DFT results

## CaBi(110) slab (space group P4/mmm, tetragonal), d_slab = 7.9 Å
r2SCAN+D3(BJ) results
remark: doubtful
DOS within ~0.2 eV of EF: 0.871 states/eV per atom

## Ti3W2Zn (space group P4/mmm)
PBEsol results
DOS within ~0.2 eV of EF: 1.171 states/eV per atom

## FeZn₂ (space group Cmcm, orthorhombic)
HSE06 results
DOS within ~0.2 eV of EF: 0.267 states/eV per atom
near-EF spin polarization: -15.50 %
maximum spin magnetic moment on a single atom: 2.999 μ_B

## V₂MoCr (space group P4/mmm, tetragonal)
HSE06 results
DOS within ~0.2 eV of EF: 0.633 states/eV per atom
mean carrier speed at the Fermi energy: 6.217 10⁵ m/s

## Ta5Cu (space group C2/m)
HSE06 results
DOS within ~0.2 eV of EF: 0.665 states/eV per atom

## TaNbGe(001) slab (space group Pnma, orthorhombic), d_slab = 16.9 Å
rev-vdW-DF2 results
DOS within ~0.2 eV of EF: 0.515 states/eV per atom

## KCuFCl₂ (space group I4/mcm, tetragonal)
r2SCAN results
DOS within ~0.2 eV of EF: 0.220 states/eV per atom

## MgSc₃Au₂(110) slab (space group P4/mmm, tetragonal), d_slab = 9.7 Å
r2SCAN results
DOS within ~0.2 eV of EF: 0.920 states/eV per atom

## NiCuTe, (001) film, about 12 Å thick (on the ordered crystal's own axes)
LDA results
DOS within ~0.2 eV of EF: 0.686 states/eV per atom

## Pu₂Ni₂Sn(100) slab (space group P4/mbm, tetragonal), d_slab = 3.5 Å
PBEsol results
remark: not the ground state
DOS within ~0.2 eV of EF: 4.258 states/eV per atom
near-EF spin polarization: 85.39 %

## Y₅Te(110) slab (space group P4/mmm, tetragonal), d_slab = 8.0 Å
LDA results
DOS within ~0.2 eV of EF: 1.521 states/eV per atom

## BaPtAl₂(001) slab (space group Cmcm, orthorhombic), d_slab = 3.7 Å
r2SCAN results
DOS within ~0.2 eV of EF: 0.659 states/eV per atom

## Ti₂Pd₃(110) slab (space group Cmcm, orthorhombic), d_slab = 8.9 Å
PBEsol results
DOS within ~0.2 eV of EF: 0.942 states/eV per atom

## MgFe₂(101̄0) slab (space group P6₃/mmc, hexagonal), d_slab = 8.3 Å
MGGAC results
DOS within ~0.2 eV of EF: 0.634 states/eV per atom
near-EF spin polarization: -50.35 %
maximum spin magnetic moment on a single atom: 3.063 μ_B

## CoNi₂Au₃Sn₆(100) slab (space group C2/m, monoclinic), d_slab = 19.0 Å
LDA results
DOS within ~0.2 eV of EF: 0.595 states/eV per atom

## Ti2Au (space group I4/mmm), (001) surface, 11.1 Å film
HSE03 results
DOS within ~0.2 eV of EF: 1.365 states/eV per atom